DFT results

[LAK on r2SCAN geometries] non-crystalline In–Ga–Zn oxide with [In]:[Ga]:[Zn] = 2:3:1, In atom (bonded to 5 O; 3.37 Å from the defect) at an O vacancy holding two H (charge 0; as two H on metals; the missing O was bonded to 2 In and 2 Ga; nearest metals Ga at 2.2 Å, In at 2.3 Å, In at 2.4 Å, Ga at 2.5 Å and In at 3.4 Å) (remark: such values missed their lab check, which had only other elements; a learned potential made the glass): quadrupole coupling C_Q of ¹¹⁵In = 233 MHz
[r2SCAN+rVV10] (2×1) Ge(100) with one iodine atom chemisorbed on each atom of the surface dimers, etch step (*Ge)2(*GeI)GeI + F2(g) → (*Ge)2GeIF + *GeIF (F2 breaking the Ge-Ge dimer bond), supercell cross-section 1.28 nm² (remark: its k-points omit Γ, so the gap may be too wide): highest occupied level of the slab (before the step, relative to vacuum) = -5.54 eV, lowest unoccupied level of the slab (before the step, relative to vacuum) = -4.41 eV, highest occupied level of the slab (after the step, with any gaseous product gone, relative to vacuum) = -5.51 eV, lowest unoccupied level of the slab (after the step, with any gaseous product gone, relative to vacuum) = -4.47 eV
[HSE06-D3(BJ)] (10-10) surface of AlN with one NH2 group bonded to each outermost aluminum and one hydrogen atom to each outermost nitrogen, band of the torsion of NH2 bonded to Al (mixed with the wag of NH2 bonded to Al; rock of NH2 bonded to Al; one mode per cell) at the reacting site before the step N-H* + HfCl4 → N-HfCl3* + HCl, supercell cross-section 0.9 nm² (remark: not checked against measurements; this method's intensities are noisy here, and weak ones by twofold or more; less sure, as it couples to atoms that were held): infrared intensity (per cell, field normal to the surface) = 19 km/mol
[PBEsol on r2SCAN geometries] tantalum(III) nitride [P-6m2], Be diffusion via vacancies, substitutional on the N site, paired with V_N (remark: not checked against measurements; activation energies built on it missed their lab check): migration barrier (within the (001) plane) = 3.49 eV, upper bound on the migration barrier (in all three dimensions) = 5.80 eV, top of the highest hop in which the guest moves (above the lowest guest-vacancy pair) = 0.79 eV
[r2SCAN+rVV10] 3-atom Nb cluster on the Cu(100) surface, most stable three-dimensional or standing geometry: shortest Nb-Nb distance within the cluster = 2.21 Å, shortest distance to a surface Cu atom = 2.52 Å, net Bader charge on the cluster = 0.99 e, net Hirshfeld spin moment on the cluster = 0.0 μB, adhesion energy against the free cluster frozen in this shape (positive if bound) = 6.72 eV
[transition-state theory on rev-vdW-DF2//r2SCAN+rVV10] otherwise unpassivated Si(001)-(2×1), reaction F* + H* → HF(g) (recombinative desorption) at facing atoms of two dimer rows (Si-F and Ge-H), periodic surface cell, 2.36 nm² (remark: r2SCAN+rVV10 missed its lab check on barriers; a bare dimer is flat rather than buckled in some state; a spin crossing wasn't calculated; a state with two lone dangling bonds may have a lower, spin-polarized form): log10 of the rate constant of crossing the barrier in s⁻¹ (400 °C) = -5.7, log10 of the rate constant of crossing the barrier in s⁻¹ (600 °C) = -1.3, log10 of the rate constant of crossing the barrier in s⁻¹ (800 °C) = 1.5, log10 of the rate constant of crossing the barrier in s⁻¹ (1000 °C) = 3.4
[r2SCAN+rVV10] biaxially strained GaAs(110) (−1.5% in plane, otherwise clean), reaction H* + H* → H2(g) (recombinative desorption) at two bonded surface atoms (Ga-H and As-H), periodic surface cell, 1.31 nm²: H-H distance at the transition state (a bond that the reaction forms) = 1.18 Å, Ga-H distance at the transition state (a bond that the reaction breaks) = 1.67 Å, As-H distance at the transition state (a bond that the reaction breaks) = 1.81 Å, lower bound on the transition state's imaginary frequency = 1096 cm-1
[LC-ωPBE-D3(BJ)/SMD//B3LYP-D4] NH3-promoted Si–N hydrolysis of the silicon nitride model cluster Si(NH2)(OH)2-NH2 in water, 3 additional explicit water molecules, 1 M etchant, associative mechanism (remark: this method missed its lab check): Gibbs energy of the reactant complex relative to the separated reactants (25 °C) = 20.1 kJ/mol, Gibbs energy of the first transition state relative to the separated reactants (Si-O forms and H transfer, 25 °C) = 50.9 kJ/mol, Gibbs energy of the first intermediate relative to the separated reactants (adduct, 25 °C) = 15.7 kJ/mol, Gibbs energy of the second intermediate relative to the separated reactants (adduct, 25 °C) = -1.1 kJ/mol, Gibbs energy of the third transition state relative to the separated reactants (Si-N breaks, 25 °C) = 12.6 kJ/mol, Gibbs energy of the product complex relative to the separated reactants (25 °C) = -36.4 kJ/mol
[r2SCAN with HSE06 band edges] Al7BN8 [Cm], interstitial K (K(i)), atomically ordered alloy (remark: a lower state may be missing; the guest may have taken a host atom's site; the carriers may be the host's own; such peaks were too low in GaN): emission peak if radiative (hole capture at charge 0) = 2.12 eV
[HSE06-D3//r2SCAN+rVV10] MoF6 on the bare (111) surface of bixbyite Y2O3, coverage 0.52 per nm², reacted: split into MoF5 (on O and Y) and F (on Y), 1 Mo-F bond opened (remark: not checked against measurements; other products may be lower): reactive adsorption energy from the gas (negative if exothermic) = -3.81 eV
[DD-r2SCAN + one-dimensional multiphonon theory with HSE06 coupling] 4H-SiC [P63mc], P on C's site next to interstitial C, on the hexagonal site of C, net spin 0 μB at charge +3 and 1 μB at charge +2, in a metastable form at charge +2 (remark: it has rearranged away from the named sites; the pair isn't bound at some charges; the repulsion is overstated; depends on where the coupling is taken; such values missed their lab check badly, and real capture can be far faster): direct multiphonon capture cross-section at 300 K (hole capture at charge +2) = 1.1e-22 cm²
[r2SCAN ΔSCF on HSE06 geometries] Si(001)/SiO2/HfO2 stack, Si atom (bonded to 4 O at 1.58 to 1.85 Å; 3.1 Å from the defect's centre; 2.2 Å into the amorphous SiO2 from the Si/SiO2 interface at the channel's lower face) at an O vacancy (charge +2; 2.6 Å into the amorphous SiO2 from the SiO2/HfO2 interface nearest the channel's lower face) in a stack (remark: atoms' shifts narrowly missed their lab check; one small model of the interface; includes a wider rearrangement of the stack; atoms move off their sites; a final state kept from drawing electrons into an empty level; the frozen core made Si's shifts 12% too large in test molecules; includes this model's interface dipole; not converged with the cell's size): core-level Si 2p binding-energy shift (relative to the mean line inside the Si without the defect) = 4.61 eV